## orthorhombic ZnGeAsP (space group I212121)
DD-RSH-CAM with spin-orbit coupling results
offset of the lowest direct gap above the band gap calculated with DD-RSH-CAM: 0.04 eV

## SbSiTe3 (space group R-3)
DD-RSH-CAM with spin-orbit coupling results
offset of the lowest direct gap above the band gap calculated with DD-RSH-CAM: 0.03 eV